{"formula": "Sr2PtIrO6(100) surface", "sg": "C2/m", "case": "top layer Sr, then O", "xc": "r2SCAN", "remark": "The ionisation energy lies outside the usual range, so it may be wrong", "outward displacement of the outermost Sr atoms relative to the slab centre [angstrom]": -0.49}
{"formula": "HgGeBr4", "sg": "C2/m", "xc": "r2SCAN+rVV10", "Ge–Br nearest-neighbor distance [angstrom]": 2.81, "Hg–Br nearest-neighbor distance [angstrom]": 2.82}
{"formula": "scandium(III) sulfide", "sg": "P-1", "case": "Li interstitial (Li_i)", "xc": "r2SCAN with HSE06 band edges", "(+1/0) CTL above the VBM [eV]": 2.19, "(+1/0) CTL below the CBM [eV]": 0.04}
{"formula": "Ti6In2N", "sg": "I4/mmm", "case": "(101) surface, ending in Ti over Ti2In", "xc": "r2SCAN", "local magnetic moment of the topmost Ti atoms [Bohr magnetons]": 0.74}
{"formula": "Ba3Mn2IrO9", "sg": "R-3m", "case": "(10-11) surface, ending in half a plane of BaO over Ba, from the bulk band edges", "xc": "HSE06", "conduction band minimum below the vacuum level [eV]": 2.51}
{"formula": "Cu2MgSnTe4(101) surface", "sg": "I-42m", "case": "top layer a half-occupied layer of Mg, then Te", "xc": "r2SCAN+rVV10", "surface energy γ̄ (mean of top and bottom surfaces) [J/m2]": 0.52, "height of occupied surface states above the valence-band maximum (VBM) [eV]": 0.22, "average tensile surface stress (τ11 + τ22)/2 [N/m]": -0.1}
{"formula": "RbBiCr4O14", "sg": "P21/c", "case": "Ba on Rb's site, in equilibrium with the phases into which the crystal would decompose", "xc": "r2SCAN with HSE06 band edges", "remark": "further charges may be stable", "defect formation energy E^f for a mid-gap Fermi level [eV]": 0.08}
{"formula": "Nb2Si(100) surface", "sg": "Pnma", "case": "top layer Nb, then Nb", "xc": "r2SCAN", "work function [eV]": 4.11}
{"formula": "ZnO", "sg": "F-43m", "case": "interstitial Li, in the growth that favours it most", "xc": "r2SCAN with HSE06 band edges", "defect formation energy ΔHD,q (q = +1, EF = EV) [eV]": -1.66, "defect formation energy ΔHD,q (q = 0, EF = EV) [eV]": 0.71}
{"formula": "BaGdAuSe3", "sg": "Cmcm", "case": "(011) surface, ending in Au over Se, from the bulk band edges", "xc": "HSE06", "conduction band minimum below the vacuum level [eV]": 3.67}
{"formula": "norsethite barium magnesium carbonate", "sg": "R-3c", "case": "Li dopant on a Mg site (LiMg), Δμ at the growth limit of lowest defect ΔHf", "xc": "r2SCAN with HSE06 band edges", "remark": "further charges may be stable", "defect formation energy E^f for a mid-gap Fermi level [eV]": -0.70}
{"formula": "delafossite LuAgO2(0001) surface", "sg": "R-3m", "case": "top layer a half-occupied layer of Ag, then O", "xc": "r2SCAN", "surface LUMO depth below the bulk conduction band minimum [eV]": 1.17, "isotropic surface stress f (tensile positive) [N/m]": 0.4}